Calculated properties

Crystal & Symmetry & Theory & Result \\
\hline
delta-BrH$_{4}$N & - & r²SCAN+rVV10 & ⟨V$_{Bader}$⟩(N) 14.8 Å3; ⟨V$_{Bader}$⟩(H) 3.0 Å3; ⟨V$_{Bader}$⟩(Br) 36.6 Å3 \\
Ga$_{2}$Ni$_{5}$Sb & I4/mmm, No. 139 & r2SCAN & imaginary part of the interband dielectric function at 0.5 eV 78; imaginary part of the interband dielectric function at 0.75 eV 92; imaginary part of the interband dielectric function at 1 eV 49; imaginary part of the interband dielectric function at 1.25 eV 29; imaginary part of the interband dielectric function at 1.5 eV 24; imaginary part of the interband dielectric function at 2 eV 14 \\
Ba2Mg3GaSn4 & P-4m2 & r2SCAN & average Bader charge of Ba 1.25 e; average Bader charge of Mg 1.44 e; average Bader charge of Ga -0.18 e; average Bader charge of Sn -1.66 e \\
B$_{2}$Mg$_{2}$Rh$_{5}$Sb & P4/mbm, No. 127 & r2SCAN & B NQCC (absolute value) 0.396 MHz; frequency of the uppermost B NQR line 0.220 MHz; Sb-site V$_{zz}$ 21.0 ×10²¹ V/m²; EFG asymmetry parameter η at the Sb site 0.00; Sb NQCC (absolute value) 276 MHz; frequency of the uppermost Sb NQR line 82.9 MHz \\
I$_{3}$La$_{5}$O$_{10}$Te$_{2}$ & C2/m, No. 12 & r2SCAN & Te-site V$_{zz}$ -46.4 ×10²¹ V/m²; EFG asymmetry parameter η at the Te site 0.16 \\
Ge$_{6}$Lu$_{4}$Ru$_{7}$ & Im$\bar{3}$m, No. 229 & r2SCAN & imaginary part of the interband dielectric function at 3 eV 21; imaginary part of the interband dielectric function at 5 eV 12 \\
BeCdSe$_{2}$ & P$\bar{4}$m2, No. 115 & r²SCAN shifted to the HSE06 gap & refractive index perpendicular to the c axis at 589 nm 2.58; refractive index along the c axis at 589 nm 2.65 \\
Li2BaGeSeS3 & Cm & r2SCAN & convex hull distance ΔE$_{hull}$ 4 meV per atom; cohesion energy 3.98 eV/atom; crystallographic density D$_{x}$ 3.54 g cm⁻³ \\
InMg$_{3}$Pt & Pmmn, No. 59 & r2SCAN & elastic constant C$_{44}$ 20.2 GPa; elastic constant C$_{55}$ 38.2 GPa; elastic constant C$_{66}$ 23.8 GPa \\
Sr3CaMnTi3O12 & Pma2 & r²SCAN+U & Ca-site V$_{zz}$ -1.63 ×10²¹ V/m²; EFG asymmetry parameter η at the Ca site 0.18; Ca NQCC (absolute value) 1.61 MHz; frequency of the uppermost Ca NQR line 0.344 MHz; Mn-site V$_{zz}$ 3.31 ×10²¹ V/m²; EFG asymmetry parameter η at the Mn site 0.31 \\
Ge$_{3}$Ni$_{4}$SnSr$_{2}$ & P$\bar{4}$m2, No. 115 & r2SCAN & E$_{form}$ -0.45 eV/atom \\
CrK$_{3}$S$_{3}$ & C2/m, No. 12 & r²SCAN+rVV10 & site-averaged Cr spin moment (incl. induced contributions) 3 Bohr magnetons \\